[rev-vdW-DF2] CH3C(C)NC adsorbed on Al/Co-terminated CoAl(110) (remark: the program warned about an electronic state): shortest adsorbate-to-substrate C–Co bond distance = 1.85 Å, shortest adsorbate-to-substrate C–Al bond distance = 2.29 Å, longest carbon-nitrogen bond length in the adsorbate = 1.38 Å, d_max(C-C) within the adsorbate = 1.49 Å, C–H bond length in the adsorbate = 1.10 Å
[rev-vdW-DF2] pyrrole adsorbed on bare Co(0001), not dissociated, surface concentration 1.19E14 cm-2: shortest C(adsorbate)-Co(surface) bond length = 2.04 Å